the gas-phase reaction Al(C2H5)2(dmap) → Al(C2H5)(dmap) + C2H5, dmap: 1-dimethylamino-2-propoxide | optB88-vdW//PBE0-D3(BJ) (remark: not checked against measurements) | reaction enthalpy at 298 K 314.9 kJ/mol
coherent epitaxial Ta film on Au(100), 3 ML film | r2SCAN+rVV10 | work function 4.87 eV | shortest distance from the first layer to substrate Au 2.87 Å | Bader charge per atom of the first layer 0.50 e | magnitude of the top layer's Hirshfeld spin moment per atom 0.00 μB | top layer's d-band centre relative to the Fermi level 0.97 eV
TaSi2 [P6222], Ag on Ta's site, rich limits set by the pure elements or spontaneous vacancies, ignoring other compounds | PBEsol on r2SCAN geometries (remark: not checked against measurements) | solution energy (Ta-rich, Ag from bulk Ag) 3.69 eV | solution energy (Si-rich, Ag from bulk Ag) 1.95 eV
YRu2Ge2 [I4/mmm], after r2SCAN structural relaxation | r2SCAN with spin–orbit coupling + Boltzmann transport with a constant mean free path (remark: not checked against measurements) | transverse orbital magnetoresistance Δρ/ρ (averaged over three axes, with field times mean free path at 100 T nm) 0.36 % | transverse orbital magnetoresistance Δρ/ρ (averaged over three axes, with field times mean free path at 1000 T nm) 15 % | longitudinal orbital magnetoresistance Δρ/ρ (averaged over three axes, with field times mean free path at 100 T nm) 0.11 % | longitudinal orbital magnetoresistance Δρ/ρ (averaged over three axes, with field times mean free path at 1000 T nm) 4.7 %
single Mo adatom on monolayer h-BN | DFT-PBEsol (remark: the same calculation in r2SCAN+rVV10 missed its lab check on barriers; the search for paths was incomplete) | hopping diffusion barrier in the easiest direction 0.002 eV
isolated system of one neutral lithium atom and one neutral copper atom, collision: head-on, energy: CM frame, electronic state: lowest found | scalar-relativistic r2SCAN (remark: not checked against measurements) | distance of closest approach (at 1 eV) 1.433 Å | distance of closest approach (at 3 eV) 1.295 Å | distance of closest approach (at 10 eV) 1.064 Å | distance of closest approach (at 30 eV) 0.843 Å | distance of closest approach (at 100 eV) 0.617 Å | distance of closest approach (at 300 eV) 0.4232 Å
gas-phase reaction Si(CH3)3(N(CH3)2) + Si(NH2)4 → Si(CH3)3(NH2) + Si(NH2)3(N(CH3)2), second reactant: a molecular model of an amino group; surface modeled: silicon nitride | r2SCAN-D4//ωB97X-D3(BJ) (remark: not checked against measurements) | transition-state enthalpy at 298 K (relative to the separated reactants, singlet path, step 1 of 2) 109.5 kJ/mol
lone Cu adatom on the Pd-alloyed Mo(110) surface, with Pd in 25% of top-layer sites | r2SCAN+rVV10 (remark: not checked against measurements; the added element's arrangement is assumed) | hopping diffusion barrier in the easiest direction 0.437 eV | barrier for exchange with a surface atom 0.729 eV
MgO [Fm-3m], interstitial Al, in the growth that favours it most, with chemical potentials relative to the elements of 0 eV for Al | r2SCAN with HSE06 band edges (remark: a lower state may be missing; an unsure finite-size correction; not checked against measurements) | formation energy with Fermi level at valence band top (charge +3) -4.03 eV | formation energy with Fermi level in mid gap 5.77 eV
reaction Ni(cyclo[C(CHCH3)CHCHCHCH])* → Ni* + cyclo[C(CHCH3)CHCHCHCH]* on Ni-terminated δ-Ni2Si(100) (axes b < a < c) | rev-vdW-DF2 (remark: this method puts whole depositions too far uphill) | reaction energy (each species adsorbed separately) 0.54 eV
Si_Hf–V_O pair at the 180° (010) DW in polar o-phase Hf0.5Zr0.5O2 (Pca2_1), Pbca-like wall with tetragonal mode reversed and polar layers in registry, layered cation order along c, q = 0, defect pair at (0, 0, 0) and (0.25, -0.25, -0.25) in the nonpolar parent cell, 3-fold coordinated O site, one pair per 53 Å² of wall, wall motion with O passing through the cation plane | HSE06 on r2SCAN+rVV10 geometries (remark: not checked against measurements; the defect partly reverses its neighbours; a lower path may be missing; an upper bound) | barrier for the wall to step through the defect (easier direction) 0.384 eV | barrier for the wall to step through the defect (harder direction) 0.886 eV | highest overall climb for the wall to pass the defect (easier direction) 1.757 eV | highest overall climb for the wall to pass the defect (harder direction) 1.836 eV
ordered Hf0.5Zr0.5O2 [Pc], Ca interstitial (Ca_i), alloy with ordered site occupancies, in the most stable geometry found along its diffusion pathway | DFT-HSE06 (remark: depends on the cell's size; a rival form or path lies close; not checked against measurements) | relaxation volume (charge +2, Fermi level at the valence band top) 20.6 Å³ | relaxation volume (charge +2, Fermi level at the conduction band bottom) 24.1 Å³